Calculated properties

Within r2SCAN+rVV10, initially bare Ag(111), after adsorbing 3.5 Cl per nm² (0.86 nm² cell) (remark: from a provisional projection) is found to have an ICOHP averaged over the bonds from added Cl in a face-centred cubic (fcc) hollow to its 3 Ag neighbours of -0.94 eV and an average ICOBI(Cl–Ag) (added Cl at fcc site, bound to 3 Ag) of 0.15.